First-principles data

DFT-PBEsol run on L21 Co2FeAl, iron-site indium, 1-in-8 replacement finished: density of states within about 0.4 eV of the Fermi level = 0.442 states/eV per atom, spin polarisation near the Fermi level = 6.83 %, net spin moment of the cell = 34.94 μB, largest spin moment on one atom = 2.766 μB
DFT-PBEsol run on Fr2N2Br [C2/m], (010) surface, 7.4 Å film finished: surface energy = 0.15 J/m2
EV93 run on Ti4TaAl5 [P4/mmm], (110) surface, 7.9 Å film finished: work function = 3.72 eV
DFT-r2SCAN run on V5MoMn4 [P4/mmm] finished: lattice constant a = 2.892 Å, lattice constant c = 14.58 Å, density = 7.767 g/cm³, mean distance to the nearest neighbour = 2.499 Å, shortest distance between two atoms = 2.486 Å
DFT-r2SCAN run on Hf4Zr2C3N3 [Pmm2] finished: lattice constant a = 3.258 Å, lattice constant b = 4.603 Å, lattice constant c = 9.775 Å
DFT-r2SCAN run on Hf2MnPd9 [P4/mmm] finished: density of states within about 0.4 eV of the Fermi level = 0.437 states/eV per atom, spin polarisation near the Fermi level = 2.29 %, largest spin moment on one atom = 4.354 μB
DFT-r2SCAN run on Ba3V2O8 [R-3m], vanadium-site chromium, 1-in-4 replacement finished: calculated widest gap near the Fermi level = 2.489 eV, calculated gap between filled and empty levels = 0.000 eV [experimental value: undoped Ba3V2O8 (rhombohedral, R-3m): optical gap 4.0 eV (fundamental absorption boundary, optical absorption)]
DFT-r2SCAN run on CaPd4Sn2(101) [I4/mcm], film thickness 5.8 Å finished: density of states within about 0.2 eV of the Fermi level = 0.391 states/eV per atom